Simulation summary

DFT (r2SCAN) gives Zr substituting for Y in YAG (Al₅Y₃O₁₂) (space group No. 230) (1 in every 12 substituted) a substitution energy E_sub of 2.2 eV.
PET-OMAD-S+D3(BJ) (machine-learned potential) predicts that C substituting for As (site 6 of 6) in InAl₂As₃ (indium aluminum arsenide) (space group No. 1) (1 in every 12 substituted) has a substitution energy E_sub of 2.3 eV.
PET-MAD-S 1.6+D3(BJ) (machine-learned potential) predicts that Zn substituting for Ga (next to 4 P) in Ga₂In₅P₅As₂ (space group No. 8) (1 in every 6 substituted) has a substitution energy E_sub of 0.5 eV.
BEEF-vdW gives Mo substituting for Nb in NbCrCN (space group No. 160) (1 in every 7 substituted) (remark: doubtful: it includes the strain energy of another functional's geometry) a substitution energy E_sub of 1.4 eV.
optPBE-vdW predicts that S substituting for As (site 2 of 3) in In₈As₃Sb₅ (space group No. 8) (1 in every 9 substituted) (remark: doubtful: it includes the strain energy of another functional's geometry) has a substitution energy E_sub of -0.5 eV.
DFT (PBEsol) predicts that B substituting for O in In₂Y₆CO (space group No. 225) (1 in every 4 substituted) has a substitution energy E_sub of 6.5 eV.
DFT (r2SCAN) gives Si substituting for Al in Ti₂Pd₉Al intermetallic (space group No. 123) (1 in every 4 substituted) a substitution energy E_sub of 0.9 eV.
BEEF-vdW gives Sb substituting for Ge (next to 4 Ir and 2 Pt) in Ir₃PtGe₄ (iridium platinum germanide) (space group No. 6) (1 in every 16 substituted) (remark: doubtful: it includes the strain energy of another functional's geometry) a substitution energy E_sub of 0.3 eV.